Calculated properties

MS2 gives a 2D slab of SnI2 (stannous iodide) an ionization potential of 6.00 eV.

HSEsol predicts that a sheet of HfSe2 has an ionization potential of 6.17 eV.

PBE0@PBE gives a 2D slab of W3MoSe6Te2 (remark: doubtful) an ionization potential of 5.31 eV.

DFT (r2SCAN) gives a sheet of Y2Te2S (on the lattice of Bi2Te2S) an ionization potential of 6.21 eV.

DFT (PBEsol) predicts that a 2D slab of Pt3TeS2Se3 (both in-plane lattice constants changed by -1%) has an ionization potential of 5.61 eV.

rev-vdW-DF2 predicts that a 2D slab of PtSnS2Se2 (+2% in-plane uniaxial strain perpendicular to the shortest lattice vector, other dimensions fixed) (remark: doubtful) has an ionization potential of 5.56 eV.

HSEsol predicts that a sheet of TiF3 (-2% biaxial strain in its plane) (remark: doubtful: this k-mesh is coarse for a metal) has an ionization potential of 6.73 eV.

HSEsol predicts that a 2D slab of GeS (germanium(II) sulfide) has an ionization potential of 5.52 eV.

hybrid DFT (HSE06) gives a 2D slab of InSbSe2Te (keeping the BiSbSe2Te lattice) (remark: doubtful) an ionization potential of 5.71 eV.

DFT (PBE) gives a 2D slab of NaNbCl6 (sodium hexachloroniobate(V)) an ionization potential of 7.68 eV.

DFT-LDA predicts that a sheet of GeSb2Se2Te2 (+1.5% uniaxial strain along a shortest lattice vector) (remark: doubtful) has an ionization potential of 6.11 eV.

DFT (PBE) gives a 2D slab of Bi2SrO4 an ionization potential of 4.73 eV.

rSCAN predicts that a 2D slab of Sb2Te3 (diantimony tritelluride) has an ionization potential of 5.23 eV.

DFT-LDA predicts that a 2D slab of CrCl3 (chromic chloride) has an ionization potential of 6.48 eV.

SCAN predicts that a sheet of WSSe (+1% biaxial strain in its plane) (remark: doubtful) has an ionization potential of 5.99 eV.

DFT (PBE) gives a 2D slab of GeBiSbS4 (remark: doubtful) an ionization potential of 5.87 eV.

AM05 predicts that a 2D slab of Bi2MnS4 (both in-plane lattice constants changed by +0.5%) has an ionization potential of 5.43 eV.

rev-vdW-DF2 predicts that a 2D slab of GaS (gallium monosulfide) (both in-plane lattice constants changed by +1.5%) has an ionization potential of 6.14 eV.

r2SCAN+D3(BJ)-ATM predicts that a 2D slab of SnSeS (both in-plane lattice constants changed by +3%) has an ionization potential of 6.72 eV.

DFT (PBE) predicts that a 2D slab of ScSbSeSTe (both in-plane lattice constants changed by -1%) (remark: doubtful) has an ionization potential of 6.04 eV.

DFT-LDA gives a 2D slab of BiSbSe3 (both in-plane lattice constants changed by -2%) (remark: doubtful) an ionization potential of 5.48 eV.

DFT (PBEsol) predicts that a sheet of BaSiCS (on the lattice of PbSiCS) (remark: doubtful) has an ionization potential of 4.70 eV.

DFT (PBEsol) gives a 2D slab of CuInSe2 (copper indium selenide) an ionization potential of 5.27 eV.

DFT (PBE) gives a sheet of WO2 an ionization potential of 6.45 eV.